DFT results

orthorhombic In5AlP4Sb2 (Pmm2, #25) / DFT-HSE06 / computed bandgap energy 0.8 eV
trigonal IrNi4Ag (P3m1, #156) / DFT-PBEsol / computed bandgap energy 0.0 eV
orthorhombic W3MoSe6Te2 (Pmm2, #25) / optB88-vdW / computed bandgap energy 0.8 eV
C4H12F4O2S2Sn2 (P-1), at 3 GPa / HSE06+D3(BJ) / computed bandgap energy 5.0 eV
orthorhombic PbMgSe2 (Amm2, #38) / TASK / computed bandgap energy 1.6 eV
Pd2S3 (R-3) / DFT (LDA) / computed bandgap energy 0.0 eV
tetragonal ZrTiNi2Si2 (P-4m2, #115), same cell size and shape as ZrTiPt2Si2 / DD-RSH-CAM / computed bandgap energy 0.4 eV
monoclinic CaOF (C2/m, #12), under biaxial strain of +3.6% in the (001) plane, other dimensions fixed / DFT-HSE06 / computed bandgap energy 5.5 eV
tetragonal CdRuNi2C (P4/mmm, #123) / AM05 / computed bandgap energy 0.0 eV
BaSrZn2Sn2 (P-3m1), -2.4% biaxial strain in the (0001) plane / DFT-r2SCAN / computed bandgap energy 0.0 eV
orthorhombic In2Ga2AlSb5 (C2221, #20), (001) biaxial strain, ε = -0.5% / DFT-HSE06 / computed bandgap energy 0.8 eV
rhombohedral V5W2 (R-3m, #166), same cell size and shape as Ta5W2 / DFT-HSE06 / computed bandgap energy 0.0 eV